DFT results

Task: estimate the DD-PBE0 result for the O-site N dopant in a-InGaZnO<sub>4</sub> (site: O, original bonds: O–Ga 1.85 Å, O–Ga 1.86 Å, O–Zn 2.11 Å) (remark: a learned potential made the glass; not checked against measurements, and a related check on crystals missed; a single hole may be bound too weakly; one site in one model; includes a lasting rearrangement of the glass).
Answer: transition level below conduction band (+1/0) 1.06 eV and transition level above valence band (+1/0) 2.27 eV